Crystal; Symmetry; Theory; Result
K₂UOs₃O₁₂; C2; DFT-HSE06; computed band-gap energy 0.36 eV
V₂AuGa; P4/nmm; DFT-r2SCAN; "3d-projected electron count per V site in the occupied bands 3.9; centroid of the occupied V 3d PDOS (E_F = 0) -1.40 eV; 5d-projected electron count per Au site in the occupied bands 9.6; centroid of the occupied Au 5d PDOS (E_F = 0) -5.10 eV; 4s-projected electron count per Ga site in the occupied bands 1.2; centroid of the occupied Ga 4s PDOS (E_F = 0) -7.04 eV"
Pd4Pt2Au3; C2/m; DFT-r2SCAN; D(E_F) 0.99 per eV per atom
NaNi₄P₃; P4/mmm; DFT-r2SCAN; formation energy per atom -0.56 eV per atom